DFT results

α-Bi2SeO5 / r2SCAN+D3(BJ) (remark: doubtful) / electron effective mass m*: 0.75 m_0
monoclinic Zn3AsCl3 in Pm / optB88-vdW / electron effective mass m*: 0.21 m_0